Task: estimate the r2SCAN result for the complex formed by the oxygen vacancy and zirconium-site lanthanum (VO–LaZr) in HZO (HfZrO4) (Pc, No. 7) (polar orthorhombic phase, Hf and Zr in alternate (001) planes, charge -1, on the O site with 2 Zr at 2.04 to 2.16 Å and 1 Hf at 2.13 Å, atom: Hf with 6 O at 2.05 to 2.26 Å, 2.2 Å from the defect) (remark: the vacancy's electrons may be shared out unevenly).
Answer: ground-state partial charge on hafnium from Bader analysis 2.15 e and shift in the QTAIM atomic charge of Hf from its value in the defect-free crystal -0.51 e

Q: What does rev-vdW-DF2 on r2SCAN+rVV10 geometries give for one Ne atom on free-standing monolayer 1H-MoS2 with a vacancy of one Mo and all its six S neighbours (at the transition state for permeation)?
A: The net spin magnetic moment μs is 0.40 μ_B, the largest antiparallel atomic moment, magnitude in the PAW sphere is 0.44 μ_B and the largest absolute atomic moment inside the PAW augmentation sphere is 0.51 μ_B.

Task: estimate the rev-vdW-DF2 result for the reaction Ir(cod)(Cp)* + O* → Ir(cyclo[CCH2CH2CHCHCH2CH2CH])(Cp)* + OH* on Ir(211) precovered with 7.7 O per nm² (1.82 nm² cell, cod: 1,5-cyclooctadiene).
Answer: C–H distance in the transition state, breaking bond 1.35 Å, length of the forming H-O bond in the transition state 1.21 Å, ν‡ (magnitude of the imaginary frequency, fixed slab) 1161 cm-1, Q_ads^TS (Bader, net) 0.25 e and ΔE_ZPE‡ for the forward reaction -0.15 eV

Task: estimate the r2SCAN result for Zn2SnO4 (P4122), with 12.5% of Zn replaced by Si (3.1 × 10^21 cm^-3) (neutral dopant in a periodic supercell, site coordinated by 4 O, undoped r2SCAN lattice parameters, site symmetry 1, without SOC) (remark: not checked against measurements; the host is distorted throughout the cell).
Answer: computed eigenvalue gap between occupied and empty bands of the doped system on the k-mesh used 0.630 eV

Task: estimate the ωB97X-D3(BJ) result for the transition state of the gas-phase ligand exchange Pt(MeCp)(CH3)3 + SiH(CH3)3 → PtH(MeCp)(CH3)2 + Si(CH3)4 (on the singlet potential energy surface).
Answer: imaginary frequency ν‡ (absolute value) 173 cm-1, platinum–carbon interatomic distance for the additional bond joining the reactants 2.56 Å, MBO(Pt–C) for the additional bond between reactants 1 and 2 0.13, platinum–silicon interatomic distance for the additional bond joining the reactants 2.38 Å, MBO(Pt–Si) for the additional bond between reactants 1 and 2 0.49 and sum of Hirshfeld charges on the atoms of the first reactant -0.08 e

Task: estimate the r2SCAN+rVV10 result for the etch step Br2(g) → Br (on a further Ge and a further Ge) + Br (on a further H), with the surface's Ge-Ge and Ge-H parted, which frees HBr (the first reaction of Br2 near the Ge-Ge back bond of (*Ge)(*GeH)2GeH) on hydrogen-terminated germanium (110) with one Ge-H bond per top-layer atom (lateral cell size: 1.36 nm²) (remark: so low a frequency is only rough).
Answer: ν_imag(TS) (lower bound) 56 cm-1

Q: What does optB88-vdW//rev-vdW-DF2 give for CO2(ads) → CO(ads) + O(ads) on Rh(211) at an O precoverage of 7.5 nm⁻² (periodic surface cell of 1.07 square nanometres) (remark: the same calculation in rev-vdW-DF2 missed its lab check on clean surfaces' barriers; the barrier may be too high, as the path starts above the reactants' lowest state; the layer rearranges into a higher form than its reference, and a lower one may exist; it binds differently on the clean surface)?
A: The ΔΔE_TS (covered − clean, each vs. gas phase) is 0.92 eV.

Task: estimate the RPBE result for diffusion of H in bulk bcc W (remark: the same calculation in r2SCAN missed its lab check).
Answer: activation energy of diffusion, Ea, with any defect formation energy included 0.20 eV

Q: What does HSE06 give for hafnium-site yttrium (YHf) in ferroelectric orthorhombic hafnia (charge 0, spin 1/2, about C1 symmetry, nucleus: Hf with 7 O at 2.05 to 2.20 Å, 3.18 Å from the atom with the most spin) (remark: a lower, rearranged state exists; the defect's images may have set the spin's place; the electron may be partly the host's own; the isotropic part lacks core polarization)?
A: The A_iso(¹⁷⁷Hf) is -7.22 MHz and the ¹⁷⁷Hf anisotropic hyperfine parameter b (A∥ = a + 2b) is -0.25 MHz.

Q: What does RPBE//rev-vdW-DF2 give for the NiCl2 + Al → AlCl + NiCl reaction with all species adsorbed on Ni(111) (remark: this method puts whole depositions too far uphill)?
A: The ΔEr (each adsorbed species calculated separately) is -0.89 eV.

Q: What does r2SCAN + T-matrix and Boltzmann transport give for a rhodium substitutional (RhSi) in silicon (Si) (defect charge -1, concentration 1e20 cm⁻³, carrier-phonon scattering not included) (remark: this method missed its lab check on dopants that give free carriers; rough, as its electronic state depends on the k-points; its structure depends on the supercell's size)?
A: The avg. phonon-defect scattering rate (ΔM only, f = 1 THz) is 0.22 ns⁻¹, the avg. phonon-defect scattering rate (ΔM only, f = 1.5 THz) is 1.4 ns⁻¹, the avg. phonon-defect scattering rate (ΔM only, f = 2 THz) is 7.0 ns⁻¹, the avg. phonon-defect scattering rate (ΔM only, f = 3 THz) is 210 ns⁻¹, the avg. phonon-defect scattering rate (ΔM only, f = 4 THz) is 93 ns⁻¹ and the avg. phonon-defect scattering rate (ΔM only, f = 6 THz) is 55 ns⁻¹.

Task: estimate the DD-PBE0 on HSE06 geometries result for the complex formed by indium-site molybdenum and indium-site gallium (MoIn–GaIn) in bixbyite indium(III) oxide (charge +2, spin 1/2, on the In site with 6 O at a mean 2.19 Å and the In site with 6 O at a mean 2.19 Å, about C1 symmetry, nucleus: In with 6 O at 2.14 to 2.34 Å, 3.39 Å from the atom with the most spin) (remark: the isotropic part lacks core polarization).
Answer: isotropic hyperfine coupling constant a_iso for ¹¹⁵In 60.9 MHz and axial hyperfine parameter b for indium-115 (with A∥ = a + 2b) 1.00 MHz

Task: estimate the RPBE//rev-vdW-DF2 result for the dissociation of adsorbed CH3C(C)CH2 into adsorbed CH3C(C)CH and H on the Al/Ru-terminated RuAl(110) surface.
Answer: activation energy from the adsorbed reactant 0.68 eV

Task: estimate the HSE06 + a hydrogenic model with r2SCAN's band mass result for bismuth-site lithium (LiBi) in BiSbTe3 (P2/m, No. 10) (ordered alloy) (remark: an unsure finite-size correction; spin-orbit coupling matters here, and is left out; this method missed its lab check).
Answer: (0/-1) thermodynamic transition level above the valence band edge 0.00 eV, (0/-1) thermodynamic transition level below the conduction band edge 0.63 eV, (-1/-2) thermodynamic transition level above the valence band edge 0.00 eV and (-1/-2) thermodynamic transition level below the conduction band edge 0.63 eV

Q: What does HSE06 ΔSCF on r2SCAN+rVV10 geometries give for an O atom (bonded to C; one of 3 alike) of intact adsorbed dicobalt hexacarbonyl tert-butylacetylene on clean α-Al2O3(0001) slab (at a coverage of 0.73/nm²) (remark: its lab check passed, but had no case like this; a bond of the surface opens; less sure, as electrons probably drifted into a level that the hole pulls down)?
A: The BE(O 1s) relative to E_vac of the surface prior to adsorption (single-line experimental calibration) is 539.64 eV and the O 1s binding energy shift relative to the substrate peak is 4.41 eV.

Task: estimate the DD-RSH-CAM result for an interstitial argon atom (Ar_i) in wurtzite beryllium oxide (remark: the carriers may be the host's own; a lower state may be missing; this method missed its lab check).
Answer: minimum stable charge q_min -4 e

Task: estimate the RPBE result for a single Hf adatom at a close-packed step of Ag(100) (remark: the same calculation in r2SCAN+rVV10 missed its lab check on barriers; the adatom is metastable, as it's lower once it enters or rearranges the surface; it may sink or react before it hops).
Answer: Ed for hopping along the lower side of the step edge 0.445 eV, hopping barrier for interlayer transport down the step, measured from the upper-edge site 1.052 eV and downhill exchange barrier at the step, from the upper edge 0.096 eV

Task: estimate the r2SCAN+rVV10 result for the reaction O-Sn(iPr)(NMe2)2* + H2O → O-Sn(iPr)(NMe2)(OH)* + HNMe2 (co-reactant's ligand exchange; following O-H* + Sn(iPr)(NMe2)3 → O-Sn(iPr)(NMe2)2* + HNMe2; the grafted Sn is bonded to one O and two OH of the surface) on OH-terminated β-Ga2O3(010) with 5.8 terminal OH/nm² plus 5.8 bridging OH/nm² (1.37 nm² simulation cell) (remark: not checked against measurements; other bonds change too; the reference surface relaxed to a lower form).
Answer: reaction energy with both reactants and products at infinite separation 0.28 eV and desorption energy of the gas-phase product 0.81 eV

Task: estimate the PBEsol result for the band of the bend of OH bonded to Ga and In (the higher in wavenumber of 2 such; one mode per cell) at the reacting site after the step O-H* + HfCl4 → O-HfCl3* + HCl on amorphous InGaZnO4 with 6.9 OH/nm² (slab model with a cell area of 1.2 nm²) (remark: not checked against measurements; one small patch, and a learned potential made the glass; the product may have lower forms).
Answer: IR intensity per cell with the field normal to the surface 5.0 km/mol

Task: estimate the HSE06 result for substitutional tin (Sn_Ga) near the interface in an amorphous HfO2-on-InGa3Zn2O8 stack, both layers amorphous (d = 6.3 Å from interface 1 into a-InGa3Zn2O8, local coordination 5 × O) (remark: one site in one model; shallow levels aren't counted).
Answer: stable charge state across the a-InGa3Zn2O8 band gap 1 e

Q: What does r2SCAN on r2SCAN+rVV10 geometries give for a vacuum-separated Hf0.5Zr0.5O2 (101) slab containing 6 cation planes and constructed from the tetragonal structure (space group P42/nmc) (indexed on a 3.6 × 3.6 × 5.2 Å cell, Hf and Zr in alternate planes, 1×2 cell, bare, doped with 2 Y for Hf and 1 O vacancy per 90 Å² cell, dopants in the second cation layer at the face with the lower vacuum level before doping) (remark: not checked against measurements)?
A: The energy of solution of cubic bixbyite Y2O3 with formation of monoclinic HfO2 is -0.729 eV per Y and the change with doping in E_vac(high) − E_vac(low), with high and low denoting the faces as ranked before doping is 0.31 eV.

Q: What does HSE06 give for the complex formed by the gallium vacancy and gallium-site zinc (VGa–ZnGa) in gallium nitride (GaN) (N↑ − N↓ equivalent to 2 μB at q = 0 and 3 μB at q = -1, higher-lying local minimum at q = 0) (remark: the same atoms are lower as another defect; may be a broken-symmetry spin state; the spin is unsure)?
A: The (0/-1) thermodynamic transition level above the valence band edge is 1.07 eV and the (0/-1) thermodynamic transition level below the conduction band edge is 2.14 eV.

Q: What does RPBE on rescaled r2SCAN geometries give for a single F atom inserted into amorphous W4N (avg. over cells, w/o ZPE) (remark: not checked against measurements; an unconverged hop may be higher; a cell of the glass isn't fully settled; the settled glass's own saddles weren't calculated, which makes the barrier unsure; for H in metallic glasses such barriers are mostly above the measured ones; a learned potential made the glass)?
A: The activation energy of permeability (per atom, from F2 gas) is 0.61 eV.

Task: estimate the G0W0@ωB97X-D3(BJ)//ωB97X-D3(BJ) result for gaseous AlH2(iPr) (name: dihydrido(isopropyl)aluminium) (remark: not checked against measurements).
Answer: EB of occupied level 2 (numbered from the HOMO, degenerate levels grouped) 11.1 eV, EB of occupied level 3 (numbered from the HOMO, degenerate levels grouped) 12.2 eV, EB of occupied level 4 (numbered from the HOMO, degenerate levels grouped) 12.2 eV, EB of occupied level 5 (numbered from the HOMO, degenerate levels grouped) 13.7 eV, EB of occupied level 6 (numbered from the HOMO, degenerate levels grouped) 13.7 eV and EB of occupied level 7 (numbered from the HOMO, degenerate levels grouped) 14.1 eV